Simulation summary

With TPSS, we obtain for NaTaN2 in R-3m an electron band mass of 0.35 mₑ.
Calculations on Ga3AlAs4 in Cm (+4.5% uniaxial strain along [001], other dimensions held) with DFT (PBEsol) (remark: doubtful: the gap is so narrow that the bands may be inverted) yield an electron band mass of 0.03 mₑ.